First-principles data

BLYP run on akimotoite (MgSiO₃), external pressure of 6 GPa finished: average electron effective mass = 0.41 mₑ
r²SCAN+D3(BJ) run on antifluorite Na₂Te, external pressure of 2 GPa finished: average electron effective mass = 0.24 mₑ
PBE run on antifluorite Rb2Te (Fm-3m) finished: average electron effective mass = 0.30 mₑ
PBEsol run on hexagonal Na3Sb (P63/mmc), +1% biaxial strain in the (0001) plane finished: average electron effective mass = 0.06 mₑ
rSCAN run on smithsonite (ZnCO₃) (No. 167) finished: average electron effective mass = 0.70 mₑ
PBE run on LiAsO₃ (No. 167) finished: average electron effective mass = 0.43 mₑ
PBE+D3(BJ) run on cubic BAs (No. 216), +3% (001) biaxial strain, out-of-plane dimension fixed finished: average electron effective mass = 0.30 mₑ
AM05 run on 3R-CuRhO₂ finished: average electron effective mass = 0.53 mₑ
LDA run on rock-salt LiCl (Fm-3m), +2.4% biaxial strain in the (001) plane finished: average electron effective mass = 0.46 mₑ
RPBE run on B₂AsSb (No. 160) finished: average electron effective mass = 0.31 mₑ
PBE+D3 run on CaCdC₂O₆ (No. 148) finished: average electron effective mass = 0.84 mₑ
WC run on ZnTe (F-43m), at 0.5 GPa finished: average electron effective mass = 0.08 mₑ; vs observed: ZnTe (F-43m) at ambient pressure: electron mass = 0.12 m_e (weighted average over directions)
PBEsol run on fluorite CaF₂, external pressure of 5 GPa finished: average electron effective mass = 0.55 mₑ
PBEsol run on trigonal LiNbO₃, external pressure of 4 GPa (remark: doubtful) finished: average electron effective mass = 1.04 mₑ
PBEsol+D3(BJ) run on InAl₂Sb₃ (No. 156) finished: average electron effective mass = 0.05 mₑ
GFN1-xTB (tight binding) run on w-BN (No. 186), external pressure of 2.5 GPa finished: average electron effective mass = 1.22 mₑ
GLLB-SC run on frankdicksonite (BaF₂) finished: average electron effective mass = 0.52 mₑ
r2SCAN run on CsICl₂ (No. 166) finished: average electron effective mass = 1.06 mₑ
LDA run on cubic CdTe, external pressure of 4 GPa finished: average electron effective mass = 0.07 mₑ; vs observed: CdTe (F-43m) at ambient pressure: electron mass = 0.11 m_e (density-of-states)
PBEsol run on MgCd₂S₃ (No. 119) finished: average electron effective mass = 0.17 mₑ
PBEsol run on stishovite (SiO₂), uniaxial strain ε = -1.2% along [110] finished: average electron effective mass = 0.44 mₑ; vs observed: SiO2 (amorphous): electron mass = 0.5 m_e (film, tunnelling effective mass, thermally grown thin oxide, Fowler-Nordheim tunnelling)
PBE run on ZrSiC₂ (No. 160) finished: average electron effective mass = 0.48 mₑ
LDA run on Sr₃Ga₃SiGe₂H₃ (No. 146) (remark: doubtful: the gap is so narrow that the bands may be inverted) finished: average electron effective mass = 0.28 mₑ
RPBE+D3(BJ) run on wurtzite AlN (No. 186) finished: average electron effective mass = 0.44 mₑ